First-principles data

Formula; Symmetry; Functional; Mean separation ⟨d⟩ between chlorine and its 2 closest neighbors [Å]
RbCdBiBr5Cl; P1; HSE06; 2.703